Co4FeMnP2 (P4/nmm, tetragonal) was studied in r2SCAN, where its magnetic moment equals 1.62 μB/atom.

CdPt4La (P4/mmm, tetragonal) was studied in r2SCAN, where its magnetic moment equals 0.00 μB/atom.